First-principles data

formula; symmetry; functional; ΔE_f [eV/atom]
HfMnLaO5; Pbam; r2SCAN+U; -3.28